First-principles data

A C substitutional on O in quartz (SiO2) (No. 154) (μ_tot(q = +1) = 1 μB, μ_tot(q = 0) = 2 μB, q = 0 in a metastable atomic configuration) was studied in r2SCAN meta-GGA (remark: one charge is never the lowest (negative U); such energies were too low in their lab check), where its E_opt (vertical), electron photoionization to the conduction band from charge 0 equals 4.89 eV and its vertical emission energy for radiative capture of a hole by the defect in charge state 0 equals 1.72 eV. An O substitutional on N in BN (No. 216) (total magnetization (μB): 0 for q = +1, 1 for q = 0) was studied in r2SCAN meta-GGA (remark: one charge is never the lowest (negative U); such energies were too low in their lab check), where its E_opt (vertical), electron photoionization to the conduction band from charge 0 equals 1.19 eV and its vertical emission energy for radiative capture of a hole by the defect in charge state 0 equals 3.80 eV. A Ga substitutional on Hf in ordered Hf0.5Zr0.5O2 (No. 7) (μ_tot(q = +1) = 2 μB, μ_tot(q = 0) = 1 μB, q = 0 in a metastable atomic configuration) was studied in HSE06 hybrid DFT (remark: the same atoms are lower as another defect; the host also self-traps holes; such energies were too low in their lab check), where its vertical valence-band-to-defect transition energy, initial charge +1 equals 1.90 eV. A La monovacancy in A-type La2O3 (μ_tot(q = 0) = 1 μB, μ_tot(q = -1) = 0 μB, q = -1 in a metastable atomic configuration) was studied in r2SCAN meta-GGA (remark: the same atoms are lower as another defect; the host also self-traps holes; such energies were too low in their lab check), where its vertical valence-band-to-defect transition energy, initial charge 0 equals 1.68 eV. A complex of a Ge substitutional on Ga and a H interstitial in wurtzite GaN (μ_tot(q = +1) = 1 μB, μ_tot(q = 0) = 0 μB, q = 0 in a metastable atomic configuration) was studied in HSE06 hybrid DFT (remark: one charge is never the lowest (negative U); the pair isn't bound at some charges; such energies were too low in their lab check), where its E_opt (vertical), electron photoionization to the conduction band from charge 0 equals 1.59 eV and its vertical emission energy for radiative capture of a hole by the defect in charge state 0 equals 1.62 eV. Within DD-r2SCAN, an In substitutional on Hf in monoclinic HfO2 (total magnetization (μB): 2 for q = +1, 1 for q = 0) (remark: the same atoms are lower as another defect; the host also self-traps holes; such values missed their lab check) is found to have a vertical valence-band-to-defect transition energy, initial charge +1 of 2.11 eV. Within HSE06 hybrid DFT, Ir on Al's site in alpha-Al2O3 (R-3c) (net spin 2 μB at charge -2 and 1 μB at charge -3) (remark: one charge is never the lowest (negative U); the spin is unsure; such energies were too low in their lab check) is found to have an E_opt (vertical), electron photoionization to the conduction band from charge -3 of 3.61 eV and a vertical emission energy for radiative capture of a hole by the defect in charge state -3 of 4.50 eV. An Y substitutional on Si in β-Si3N4 (μ_tot(q = -2) = 1 μB, μ_tot(q = -3) = 0 μB, q = -2 in a metastable atomic configuration) was studied in HISS (remark: one charge is never the lowest (negative U); such values missed their lab check), where its E_opt (vertical), electron photoionization to the conduction band from charge -3 equals 3.08 eV and its vertical emission energy for radiative capture of a hole by the defect in charge state -3 equals 3.55 eV. A P substitutional on O in InGaZnO4 (No. 10) (no cation disorder, O site with first shell of 3 In + 1 Zn at mean distance 2.12 Å, net spin moment 1 μB in charge state +4 and 0 μB in charge state +3) was studied in HSE06 hybrid DFT (remark: it has rearranged away from the named sites; one charge is never the lowest (negative U); an unsure charge correction; such energies were too low in their lab check), where its E_opt (vertical), electron photoionization to the conduction band from charge +3 equals 2.40 eV and its vertical emission energy for radiative capture of a hole by the defect in charge state +3 equals 0.62 eV. Within r2SCAN meta-GGA, a Rh substitutional on Zr in m-ZrO2 (μ_tot(q = -4) = 1 μB, μ_tot(q = -5) = 0 μB, q = -5 in a metastable atomic configuration) (remark: one charge is never the lowest (negative U); it has rearranged away from the named sites; one charge would lose its carrier to a band; such energies were too low in their lab check) is found to have an E_opt (vertical), electron photoionization to the conduction band from charge -5 of 1.31 eV. Within DD-r2SCAN, a N substitutional on O in beta-Ga2O3 (No. 12) (O site surrounded by 3 Ga atoms averaging 1.91 Å away, m_tot(q = +4) = 1 μB, m_tot(q = +3) = 0 μB) (remark: it has rearranged away from the named sites; the same atoms are lower as another defect; one charge is never the lowest (negative U); the spin is unsure; the host also self-traps holes; such values missed their lab check) is found to have a vertical valence-band-to-defect transition energy, initial charge +4 of 3.61 eV. P on Si's site in HfSiO4 (I41/amd) (net spin 0 μB at charge +1 and 1 μB at charge 0) was studied in HISS (remark: one charge is never the lowest (negative U); such values missed their lab check), where its E_opt (vertical), electron photoionization to the conduction band from charge 0 equals 4.06 eV and its vertical emission energy for radiative capture of a hole by the defect in charge state 0 equals 4.15 eV. Within r2SCAN meta-GGA, Nb on Si's site in 4H-SiC (P63mc) (on the quasi-cubic site of Si, net spin 1 μB at charge 0 and 2 μB at charge -1) (remark: such energies were too low in their lab check) is found to have an E_opt (vertical), electron photoionization to the conduction band from charge -1 of 0.52 eV and a vertical emission energy for radiative capture of a hole by the defect in charge state -1 of 2.08 eV. An O monovacancy in C-type Y2O3 (total magnetization (μB): 0 for q = 0, 1 for q = -1) was studied in r2SCAN meta-GGA (remark: such energies were too low in their lab check), where its E_opt (vertical), electron photoionization to the conduction band from charge -1 equals 0.86 eV. A W substitutional on Si in zinc-blende Si0.5Ge0.5 (atomically ordered alloy, net magnetization 2 μB/cell (q = 0), 1 μB/cell (q = -1)) was studied in DD-r2SCAN (remark: the same atoms are lower as another defect; the spin is unsure; such values missed their lab check), where its E_opt (vertical), electron photoionization to the conduction band from charge -1 equals 0.08 eV and its vertical emission energy for radiative capture of a hole by the defect in charge state -1 equals 1.02 eV. Within HSE06 hybrid DFT, a Ga monovacancy in CuAu-I ordered In0.5Ga0.5As (total magnetization (μB): 0 for q = -1, 1 for q = -2) (remark: the spin is unsure; may be a broken-symmetry spin state; such energies were too low in their lab check) is found to have an E_opt (vertical), electron photoionization to the conduction band from charge -2 of 0.40 eV, a vertical emission energy for radiative capture of a hole by the defect in charge state -2 of 0.23 eV and a vertical valence-band-to-defect transition energy, initial charge -1 of 0.59 eV. N on Al's site in wurtzite AlN (P63mc) (net spin 1 μB at charge -3 and 0 μB at charge -4, in a metastable form at charge -3) was studied in DD-r2SCAN (remark: an unsure charge correction; such values missed their lab check), where its E_opt (vertical), electron photoionization to the conduction band from charge -4 equals 2.66 eV and its vertical emission energy for radiative capture of a hole by the defect in charge state -4 equals 3.99 eV. An O monovacancy in B4 ZnO (total magnetization (μB): 0 for q = +2, 1 for q = +1) was studied in DD-r2SCAN (remark: one charge is never the lowest (negative U); such values missed their lab check), where its E_opt (vertical), electron photoionization to the conduction band from charge +1 equals 2.20 eV and its vertical emission energy for radiative capture of a hole by the defect in charge state +1 equals 1.15 eV. Se on Si's site next to a vacancy of Si in diamond cubic Si (Fd-3m) (net spin 2 μB at charge 0 and 1 μB at charge -1) was studied in HSE06 hybrid DFT (remark: the spin is unsure; such energies were too low in their lab check), where its E_opt (vertical), electron photoionization to the conduction band from charge -1 equals 0.31 eV and its vertical emission energy for radiative capture of a hole by the defect in charge state -1 equals 0.82 eV. Ni on In's site in bixbyite In2O3 (Ia-3) (on the In site with 6 O neighbours at a mean 2.18 Å, net spin 1 μB at charge 0 and 2 μB at charge -1) was studied in r2SCAN meta-GGA (remark: such energies were too low in their lab check), where its E_opt (vertical), electron photoionization to the conduction band from charge -1 equals 1.20 eV.